La2B8O15 [P2/c] was studied in GW (G0W0 from r2SCAN), where its QP renormalization factor Z_VBM equals 0.80 and its CBM quasiparticle weight Z equals 0.84. Within HSE06, GaO [P41212] is found to have a calculated bandgap of 4.86 eV. Within r2SCAN+rVV10, SrLaCuSeS2 [Cmcm] (remark: elastically unstable) is found to have a calculated density of 4.84 g/cm3. RbEuIrH6 [F-43m] was studied in r²SCAN, where its shear modulus of elasticity equals 15.4 GPa, its modulus of elasticity equals 40.5 GPa, its transverse contraction ratio equals 0.31, its calculated density equals 5.94 g/cm3, its bulk modulus −V(∂P/∂V) equals 36.4 GPa and its universal anisotropy index A^U equals 0.22.